Calculated properties

[rVV10] ordered NbS0.5Se0.5Te [No. 156], P3m1 atomic arrangement with 10% mixed pairs: electronic density of states near the Fermi level (within about 0.4 eV) = 0.729 states/eV per atom, energy relative to the P3m1 ordering with 0% unlike pairs = -4.332 meV per atom
[BLYP] Mn3V6TiZr2 [No. 71], uniaxial [001] strain of +1%: electronic density of states near the Fermi level (within about 0.4 eV) = 1.089 states/eV per atom
[HISS] AgAuIn4 [Ama2] (remark: doubtful): electronic density of states near the Fermi level (within about 0.4 eV) = 0.283 states/eV per atom
[r2SCAN+D4] As10Te3 [No. 166]: electronic density of states near the Fermi level (within about 0.4 eV) = 0.166 states/eV per atom
[hybrid DFT (HSE06)] Pd9AgBi2 [P4/mmm]: electronic density of states near the Fermi level (within about 0.4 eV) = 0.374 states/eV per atom
[r2SCAN+SOC] LaCdSrBaTe4 [No. 10] (remark: doubtful: the average over energy may be far from the value at the Fermi level itself, and can even change the other way): electronic density of states near the Fermi level (within about 0.4 eV) = 0.452 states/eV per atom
[DFT (PBEsol)] NiTi [P-3], -2% biaxial strain in the (0001) plane: electronic density of states near the Fermi level (within about 0.4 eV) = 1.125 states/eV per atom, energy relative to the unstrained structure = 5.906 meV per atom, mean in-plane normal stress in the tension-positive convention = -3.780 GPa
[DFT (r2SCAN)] Sc2IrNi2Pt [C2/m]: electronic density of states near the Fermi level (within about 0.4 eV) = 0.839 states/eV per atom
[r2SCAN+D3(BJ)-ATM] BiBa4O6 [No. 167]: electronic density of states near the Fermi level (within about 0.4 eV) = 0.235 states/eV per atom
[WC] AlFe2RuC [No. 123], parallel spins: electronic density of states near the Fermi level (within about 0.4 eV) = 0.925 states/eV per atom, spin polarization near E_F = -35.59 %, largest local magnetic moment (spin contribution) = 0.850 μ_B
[r2SCAN+D3(BJ)] C10H6Cl2AuI4N2 [No. 2]: electronic density of states near the Fermi level (within about 0.4 eV) = 0.112 states/eV per atom
[DFT (PBEsol)] In6Rh4Sc3Zr3 [No. 38], external pressure of 8 GPa: electronic density of states near the Fermi level (within about 0.4 eV) = 0.562 states/eV per atom